FeCoPdNi in Pmmm, orthorhombic; DFT (PBEsol); density of states within about 0.2 eV of the Fermi level 0.746 states/eV per atom; mean Fermi velocity 3.537 10⁵ m/s; spin polarisation near the Fermi level -57.94 %; largest spin moment on one atom 2.835 μB
Li2TaNbO6 in R-3, rhombohedral; DFT (PBE); theoretical band gap 2.91 eV
Sc2GaAl3N6 in Cm; SCAN; theoretical band gap 2.00 eV
Lu3PtNi3Cd8 in Fm-3m, cubic; DFT (PBE); theoretical gap between filled and empty bands at the mesh's k-points, which can be wider than the band gap (0 if under 0.1 eV) 0.00 eV
TaW2N3 in R32, rhombohedral; TPSS; density of states within about 0.2 eV of the Fermi level 0.461 states/eV per atom
KAlTi2O6 in Amm2, orthorhombic; MACE-MPA-0 (machine-learned potential) (remark: without LO-TO splitting); highest zone-center phonon 857 cm-1
NaAg3I4 in P-43m, cubic; DFT (PBE); formation energy -0.60 eV/atom
KLiNb2O6 in R3, rhombohedral; DFT (PBEsol); volume 12.4 Å³/atom
Ge3S2Se4 in P3m1, trigonal; PBE+D3(BJ); theoretical band gap 0.00 eV
Ge3Si in P-4m2, tetragonal; GFN1-xTB (tight binding); elastic constant C44 43.95 GPa; Poisson's ratio (Hill average) 0.283; Vickers hardness (empirical estimate) 5.557 GPa; longitudinal speed of sound in a polycrystal 5.316 km/s; transverse speed of sound in a polycrystal 2.924 km/s; elastic Debye temperature 337.7 K
Al5P2As2Sb in I-4m2, tetragonal; GFN1-xTB (tight binding); lowest optical phonon at the zone centre (negative if imaginary) 10.58 cm⁻¹
Ba2PbTiO6 in Pmm2, orthorhombic; revTPSS; electron effective mass 0.28 m_e